DFT results

NbO3Sr (Pnma), [010]–[100] shear strain: +3.6% by revTPSS -> N(E) within ~0.4 eV of EF 0.267 states/eV per atom
Ag2CuSn (P3m1) by revPBE+SOC (remark: doubtful) -> N(E) within ~0.4 eV of EF 0.361 states/eV per atom
HfNbO4 (Pmmn), 8 GPa by BLYP (remark: doubtful) -> N(E) within ~0.4 eV of EF 0.531 states/eV per atom
LiSnSr (P63/mmc), +1% equibiaxial strain in (0001) by PBEsol+SOC (remark: doubtful) -> N(E) within ~0.4 eV of EF 0.219 states/eV per atom
Mo2N3Ta (P-6m2), [0001] axis strained uniaxially by +2% by DFT (PBE) -> N(E) within ~0.4 eV of EF 0.411 states/eV per atom
PRu2 (Pnma), -0.5% equibiaxial strain in (001) by DFT (PBE) -> N(E) within ~0.4 eV of EF 0.880 states/eV per atom
Br2HgP2Y2 (R3m) by DFT (r2SCAN) (remark: doubtful) -> N(E) within ~0.4 eV of EF 0.112 states/eV per atom
Fe (I4/mmm), [100] axis strained uniaxially by +0.8% by DFT-LDA -> N(E) within ~0.4 eV of EF 1.325 states/eV per atom, largest local spin magnetic moment μ_spin 1.399 μ_B, total energy per atom referenced to zero strain 1.505 meV/atom, uniaxial stress (+ tensile, − compressive) 4.352 GPa; vs expt.: unstrained Fe (fcc, Fm-3m): ordered moment = 0.7 μB (for Fe, metastable fcc phase)